Al2Cu4AgNi5 (Cm) | SOGGA (remark: doubtful: it includes the strain energy of another functional's geometry) | ΔE_f: -0.20 eV per atom